amorphous InGaZnO4 cooled from the melt at 270 K/ps, O atom (bonded to 1 In, 2 Ga and 1 Zn at 1.88 to 2.28 Å), defect-free, quenched sample 4 by r2SCAN with semicore states (remark: such values missed their lab check; a learned potential made the glass) => quadrupole coupling C_Q of ¹⁷O 4.89 MHz